First-principles data

Calculations on MgBeSnPbP4 in Ama2, No. 40 with SG4 yield a formation energy from the elements of -0.1 eV atom⁻¹. With DFT (PBEsol), we obtain for HfAg3 in P4/nmm, No. 129 a formation energy from the elements of 0.0 eV atom⁻¹. With DFT (PBEsol), we obtain for Sr3Sc2HfO9 in P-3m1, No. 164 a formation energy from the elements of -3.1 eV atom⁻¹. Calculations on SnGe2Si2 in Imm2 with r2SCAN meta-GGA yield a formation energy from the elements of 0.1 eV atom⁻¹. With MS-PBEl, we obtain for MgZrCoRh in P-42m, No. 111 (remark: doubtful: it includes the strain energy of another functional's geometry) a formation energy from the elements of -0.5 eV atom⁻¹. With r2SCAN+rVV10, we obtain for C8H18As2O4 in C2/m, No. 12 a formation energy from the elements of -0.4 eV atom⁻¹. Calculations on Lu3Co2Zn in P4/mmm, No. 123 with HSE06 hybrid DFT (remark: doubtful) yield a formation energy from the elements of -0.4 eV atom⁻¹. With HSE06 hybrid DFT, we obtain for CrSn2TaO8 in Immm a formation energy from the elements of -2.2 eV atom⁻¹. Calculations on TaIr3Al2 in P4/mmm, No. 123 with r2SCAN meta-GGA yield a formation energy from the elements of -1.0 eV atom⁻¹. Calculations on Pb3SnS2Se2 in Pmm2, No. 25 with r2SCAN meta-GGA yield a formation energy from the elements of -0.6 eV atom⁻¹. With HSE06 hybrid DFT, we obtain for AlB2N2P in Imm2, No. 44 a formation energy from the elements of -0.6 eV atom⁻¹. Calculations on Fe6Co2MnNi in I4mm, No. 107 (I4mm ordered phase, 71% dissimilar pairs) with r2SCAN meta-GGA (remark: doubtful: the cell isn't fully relaxed) yield a formation energy from the elements of -0.1 eV atom⁻¹. With PBEsol+D3, we obtain for Rb2CdPb in Cmcm, No. 63 (remark: doubtful: it includes the strain energy of another functional's geometry) a formation energy from the elements of -0.1 eV atom⁻¹. Calculations on NbW2S3Te3 in Cm with rVV10 yield a formation energy from the elements of -0.5 eV atom⁻¹. Calculations on AgHBr2 in I4/mcm with r2SCAN meta-GGA yield a formation energy from the elements of -0.4 eV atom⁻¹. With rVV10, we obtain for C16H14IN3O2 in P1, No. 1 (remark: doubtful: the cell isn't fully relaxed) a formation energy from the elements of -0.1 eV atom⁻¹. With rev-vdW-DF2, we obtain for Ti2TaSiGe5 in C2, No. 5 (remark: doubtful: it includes the strain energy of another functional's geometry) a formation energy from the elements of -0.3 eV atom⁻¹. With r2SCAN meta-GGA, we obtain for Sr2PtAuZn12 in I4/mmm, No. 139 a formation energy from the elements of -0.2 eV atom⁻¹. Calculations on ordered Sn0.25Ge0.5Si0.25Te2 in P-4, No. 81 with r2SCAN meta-GGA (remark: doubtful: it relaxed to a cell whose proportions differ from the given one's by over 8%) yield a formation energy from the elements of -0.1 eV atom⁻¹. Calculations on VCrB4 in Pmma, No. 51 with RPA@PBEsol (remark: doubtful: it includes the strain energy of another functional's geometry) yield a formation energy from the elements of -0.5 eV atom⁻¹. With WC, we obtain for ScPdGa in P63/mmc, No. 194 (remark: doubtful: it includes the strain energy of another functional's geometry) a formation energy from the elements of -0.9 eV atom⁻¹. Calculations on GdRhP in I41md with HSE06 hybrid DFT yield a formation energy from the elements of -1.4 eV atom⁻¹. Calculations on SbInO3 in Cm, No. 8 with RPA@r2SCAN yield a formation energy from the elements of -1.6 eV atom⁻¹. Calculations on K4Cd4As2BiSb in I4mm, No. 107 with PET-MAD-S 1.6 (machine-learned potential) yield a formation energy from the elements of -0.5 eV atom⁻¹.